Simulation summary

We ran r²SCAN on trigonal K3ScV2O8 in P-3m1 and found that its calculated bandgap energy is 3.52 eV.
When NaMn3Ru3P4 in P-6m2 is calculated with PBE, the maximum local magnetic moment is 2.50 μB, the net magnetization is 0.00 T, the magnitude of the spin polarization at the Fermi level is 0.0 % and the magnetic energy difference ΔE = E_other − EFM (lowest-energy other order) is -24 meV per magnetic atom.